Simulation summary

Q: What does r2SCAN+rVV10//rev-vdW-DF2 give for the reaction Ru(dmbd)(CO)* → Ru(CO)* + dmbd* on Ru(10-11) (dmbd: 2,3-dimethylbutadiene) (remark: this method puts whole depositions too far uphill)?
A: The reaction energy (each species adsorbed separately) is -0.03 eV.